DFT results

Task: estimate the HSE06 result for calcium carbonate in No. 155.
Answer: magnetization M 0.00 μB/atom

Task: estimate the PBE result for Hf5WOs4 in No. 123.
Answer: magnetization M 0.00 μB/atom

Q: What does PBE give for YBi2O4I in P4/mmm?
A: The magnetization M is 0.00 μB/atom.

Q: What does r2SCAN give for PbCu2Mn2Fe2S7 in No. 5?
A: The magnetization M is 0.00 μB/atom.

Task: estimate the r2SCAN result for NaEu2Cl6 in No. 147.
Answer: magnetization M 1.44 μB/atom

Task: estimate the r²SCAN+U+rVV10 result for NiPO2F3 in No. 9.
Answer: magnetization M 0.00 μB/atom

Task: estimate the r2SCAN result for Zr5IrC3 in No. 123.
Answer: magnetization M 0.00 μB/atom

Task: estimate the r2SCAN result for K2TlFe3O6 in No. 12.
Answer: magnetization M 0.00 μB/atom